Computed values

Formula	Symmetry	Theory	Mean first-shell distance at the Rb site [Å]
Rb2LaSbTe3S	Pm	DFT (r2SCAN)	3.598